BiInRb₂I₆ (space group R3, #146) by AM05 → electron effective mass 0.21 m_e
La2Pd6B (space group P-3m1), (0001) surface, 21.2 Å film by r2SCAN+SOC → density of electronic states g(E) within roughly 0.2 eV on either side of the Fermi level 0.337 states/eV per atom